compound & space group & case & method & result \\
\hline
YGeTe3 & Cmc21 & - & HSE06 & calculated E_g 1.27 eV \\
KHf4N5 & R-3m & spin-orbit: if heavy & the bands' velocities (r²SCAN, with PBEsol's spin-orbit correction) & unscreened free-carrier plasma energy (r2SCAN meta-GGA, any SOC correction included) 3.27 eV \\
orthorhombic ordered Cs0.5Rb0.5KPdP2 & Amm2 & carriers: holes, per-atom: 0.1 & r2SCAN & superconducting critical temperature T_c at a hole concentration of 0.1 per atom in r2SCAN 10.4 K; r2SCAN superconducting transition temperature from anisotropic theory with 0.1 holes per atom 11.3 K; e-ph coupling parameter for 0.1 doped holes per atom using the r²SCAN functional 1.37; ω_log (r2SCAN, 0.1 holes/atom) 8.0 meV \\
tetragonal AsO3Y & P41212 & - & r²SCAN+rVV10 & heat of formation -2.69 eV per atom \\